DFT results

compound & symmetry & case & theory & remark & result \\
\hline
NTa & P-6m2, No. 187 & WC-type phase, hydrostatically compressed to 8 GPa, then stretched along [0001], other stresses kept at their preload values, stress and strain measured from the preloaded state & DFT-r2SCAN & past the first instability in r2SCAN & lowest phonon frequency (over a small supercell's wavevectors without the translations, negative if imaginary, at 17.5% tensile strain) -5.13 THz; lowest phonon frequency (over a small supercell's wavevectors without the translations, negative if imaginary, at 27.5% tensile strain) -13.96 THz \\
reaction Mo(CH2CHCH2)Cp(CO)2* + O* → Mo(CH2CHCH)Cp(CO)2* + OH* on Mo(110) & - & - & optB88-vdW//rev-vdW-DF2 & the same calculation in rev-vdW-DF2 missed its lab check & activation barrier from the separately adsorbed reactants 1.69 eV \\
amorphous Al2O3 with 7.2 OH/nm² & - & reaction O-H* + Zr(NMe2)4 → O-Zr(NMe2)3* + HNMe2 (Zr(NMe2)4 = tetrakis(dimethylamido)zirconium), 1.11 nm² supercell & ωB97M-V//r2SCAN+rVV10 & r2SCAN+rVV10 missed its lab check on barriers; crowded by its periodic images; one patch of a glass that a learned potential made; the slab has a lower form & transition-state energy (relative to the separated reactants) -2.07 eV \\
Be17Ti2 & R-3m, No. 166 & r2SCAN-optimized geometry & HSE06 + Boltzmann transport with a constant relaxation time & the same calculation in r2SCAN missed its lab check on Hall coefficients for a constant mean free path & ordinary weak-field Hall coefficient at 295 K (negative if electron-like) (field along a) 4.27 ×10⁻¹⁰ m³/C; ordinary weak-field Hall coefficient at 295 K (negative if electron-like) (field along c) 1.53 ×10⁻¹⁰ m³/C; ordinary weak-field Hall coefficient at 295 K (negative if electron-like) (averaged over directions) 3.36 ×10⁻¹⁰ m³/C \\